First-principles data

| compound | symmetry | theory | result |
|---|---|---|---|
| PuAl3 | Pm-3m | PET-OMat-S (machine-learned potential) | isotropic shear modulus μ (Hill approximation) 46.47 GPa; polycrystalline Young's modulus (Hill) 114.5 GPa; isotropic Poisson ratio (VRH) 0.233; speed of sound (longitudinal, polycrystalline) 4.366 km/s; transverse sound velocity vt of the polycrystalline aggregate 2.577 km/s; Debye characteristic temperature from elastic data 317.0 K |
| KLiCrO4 | I-4 | vdW-DF-C09 | computed smallest valence-to-conduction band gap at the same k-point 3.255 eV |